formula	space group	method	result
Sc2InGa3N6	Pm	HSE	average distance from Ga to its 6 nearest neighbors 2.150 Å
AlGa3O6	Pc	r²SCAN	average distance from Ga to its 6 nearest neighbors 2.008 Å; average distance from Al to its 6 nearest neighbors 1.927 Å